Simulation summary

According to r2SCAN, polar orthorhombic Hf0.5Zr0.5O2 (space group 29) with cation-site Ga at 6.25% and compensating O vacancies on 1.56% of the O sublattice ((111) film at +2% biaxial strain, one quasi-random Hf15Zr15Ga2O63 cell, single domain, axis 1 the long one and 3 along the polarization as counted from fluorite) (remark: not checked against measurements) has an e31 of -5.53 C m⁻², an e32 of -4.69 C m⁻², an e15 of -0.79 C m⁻² and an e24 of 0.76 C m⁻².
According to HSE06, polar orthorhombic (Pca21) ZrO2 with Tm on 12.5% of the cation sites and compensating vacancies on 3.12% of the O sites (stress-free, one quasi-random Zr28Tm4O62 cell, single domain, axis 1 the long one and 3 along the polarization as counted from fluorite) (remark: not checked against measurements; the polar phase is strongly distorted) has an e31 of 0.08 C m⁻², an e32 of -0.53 C m⁻², an e15 of 0.34 C m⁻² and an e24 of 0.94 C m⁻².